Computed values

Formula  Functional  Remark  Migration barrier of the Nb vacancy [eV]  Migration barrier of the Nb self-interstitial [eV]
Nb self-diffusion in bulk bcc Nb  GGA-PBEsol  the same calculation in r2SCAN missed its lab check  0.40  0.21